First-principles data

am-InGaZnO4, 10 non-hydroxyl O atoms (those within 4 Å of the defect) at interstitial H (charge +1; as a hydroxyl; nearest metals In at 2.4 Å, In at 2.7 Å, Zn at 2.8 Å, Ga at 2.8 Å and In at 2.9 Å) by r2SCAN (remark: not checked against measurements; a learned potential made the glass; without the cell's charged background, about 0.2 eV higher per unit of positive charge) → mean initial-state chemical shift in O 1s binding energy with respect to the same sites in the defect-free host 0.09 eV